First-principles data

Q: What does DFT-LDA give for the neutral Al vacancy (V_Al) (site 3 of 5) in ordered Ga₀.₃₇₅Al₀.₆₂₅As [Pm, no. 6] (32-atom supercell, referenced to the pure elements) (remark: doubtful: it includes the strain energy of another functional's geometry)?
A: The ΔEf is 4.1 eV.

Q: What does vdW-DF2 give for Ir substituting for Pt in PtAl8 [I4/mmm] (1 in 8)?
A: The average DOS within approximately ±0.4 eV of the Fermi level is 0.398 states/eV per atom.

Q: What does rev-vdW-DF2 give for SnGe7Se8 [Cm]?
A: The formation energy referenced to the Pnma phases of SnSe and GeSe is 3.820 meV atom⁻¹ and the hole effective mass (harmonic mean over directions) is 0.379 m₀.

Q: What does r2SCAN meta-GGA give for neutral interstitial H (Hᵢ) in Ba₂IrCuO₆ [I4/m, no. 87] (30 atoms/cell) (remark: not the ground state)?
A: The average DOS within approximately ±0.4 eV of the Fermi level is 0.175 states/eV per atom, the near-EF spin polarization is -53.30 %, the total spin magnetic moment of the cell is 11 μ_B and the largest local magnetic moment (spin contribution) is 1.280 μ_B.

Task: estimate the DFT (PBEsol) result for B substituting for Be in Be3ZnTe4 [P-43m] (8.33% B) (remark: doubtful: the moment doesn't fit the electron count, so bands are partly filled on this k-mesh).
Answer: total spin magnetic moment of the cell 0.857 μ_B and largest local magnetic moment (spin contribution) 0.191 μ_B

Task: estimate the DFT-LDA result for a (1 1 0)-oriented surface of Al₂GeSe [I4̄2d, no. 122] (8.1-Å-thick slab).
Answer: VBM depth below vacuum 5.2 eV

Q: What does HSE06 hybrid DFT give for a (0 1 0)-oriented surface of Rb₂Au₂SeTe [Amm2, no. 38] (7.0-Å-thick slab)?
A: The ⟨dNN⟩ is 2.807 angstrom, the z_max − z_min of the slab's atomic positions is 4.384 angstrom and the shortest interatomic contact is 2.446 angstrom.

Q: What does r2SCAN meta-GGA give for LaCo2BP [I4mm]?
A: The average DOS within approximately ±0.4 eV of the Fermi level is 0.566 states/eV per atom.

Q: What does HSE12 give for the neutral Ba vacancy (V_Ba) in BaZnCl₄ [Pbcn, no. 60] (24 atoms/cell)?
A: The computed widest gap in the density of states around EF is 5.585 eV, the computed HOMO-LUMO energy gap ΔEHL is 0.000 eV, the total spin magnetic moment of the cell is 2 μ_B and the largest local magnetic moment (spin contribution) is 0.298 μ_B.

Q: What does MACE-MPA-0 (machine-learned potential) give for O substituting for N (next to 5 Ti and 1 Zr) in ZrTi2Nb2N5 [I4mm] (1 in 25)?
A: The substitution energy is -1.8 eV.

Q: What does HSE06 hybrid DFT give for neutral interstitial B (Bᵢ) in Ca₃AuAl₃Ge₂ [P31m, no. 157] (27 atoms/cell)?
A: The average DOS within approximately ±0.4 eV of the Fermi level is 0.210 states/eV per atom.

Q: What does HSE06 hybrid DFT give for a Fe-for-Mn substitution (Fe_Mn) in FrRbMnF₅ [Pmmm, no. 47] (1 in every 4 substituted)?
A: The substitution energy is 0.3 eV.

Q: What does AM05 give for a Sn-for-In substitution (Sn_In) (site 3 of 5) in In₅N₃P₂ [Cm, no. 8] (1 in every 15 substituted) (remark: doubtful: it includes the strain energy of another functional's geometry)?
A: The substitution energy is 0.2 eV.

Task: estimate the HSE06 hybrid DFT result for neutral antisite Cd on the Zn sublattice (Cd_Zn) (site 2 of 3) in ordered Cd₀.₂₅Zn₀.₇₅Te [P1, no. 1] (32 atoms/cell).
Answer: computed widest gap in the density of states around EF 1.946 eV and computed HOMO-LUMO energy gap ΔEHL 1.946 eV

Q: What does DFT (PBEsol) give for YAsO [Imm2, no. 44]?
A: The heat of formation is -2.4 eV per atom.

Q: What does rev-vdW-DF2 give for LaH₂Cl [C2/m, no. 12]?
A: The computed band gap is 2.3 eV.